Simulation summary

compound; system; method; remark; net Co growth per cycle at 300 °C [atoms/nm²]; net Si growth per cycle at 300 °C [atoms/nm²]; net Co growth per cycle at 400 °C [atoms/nm²]; net Si growth per cycle at 400 °C [atoms/nm²]
thermally driven ALD of CoSi2 on (111)-oriented, Si-terminated CoSi2 with the pulse sequence [Co(acac)3] → SiH2Cl2; doses: 10 Pa for 2 s then 100 Pa for 10 s, with 5 s purges, acac: acetylacetonate; a mean-field microkinetic model on optB88-vdW//rev-vdW-DF2 (worse than guessing on published processes); "this model missed its lab check; growth from the precursor alone may be false; the model has no sink for the precursor's carbon, so any that stays limits growth; saturation is unsure, as dense layers rebuild the surface; no growth of CoSi2, with solid SiO2 favoured; that may be false, as this functional puts deposition too far uphill; not yet steady"; 0.011; 0.023; 0.0057; 0.011